First-principles data

HfZnIn2 (C2/m) by HSE06 -> density of states within about 0.4 eV of the Fermi level 0.268 states/eV per atom
YNbO4 (F-43m) by HSE06 -> lowest optical phonon at the zone centre (negative if imaginary) 54.92 cm⁻¹
LaRu2GeAs (I4mm) by HISS -> density of states within about 0.2 eV of the Fermi level 0.310 states/eV per atom
MnGa (P2_13), at p = 10 GPa by HSE06 -> density of states within about 0.2 eV of the Fermi level 0.516 states/eV per atom, spin polarisation near the Fermi level -60.68 %, largest spin moment on one atom 3.721 μB
GaAl2Sb3 (P3m1) by SCAN+rVV10 -> volume 29 Å³ per atom
K2CdGeS4 (C2) by HSE06 -> transverse speed of sound in a polycrystal 1.720 km/s, elastic Debye temperature 190.5 K
lutetium phosphate (P4/nbm) by PBEsol -> lowest optical phonon at the zone centre (negative if imaginary) 102.2 cm⁻¹, mean electronic relative permittivity 3.781, long-wavelength refractive index (mean over directions) 1.944, birefringence (extraordinary less ordinary index) -0.016 [experiment: LuPO4 (I41/amd): refractive index = 1.675 (at 589 nm, in the basal plane)]
eta-Mn3N2 (I4/mmm), -2.4% uniaxial strain along [001] by r2SCAN -> volume 10 Å³ per atom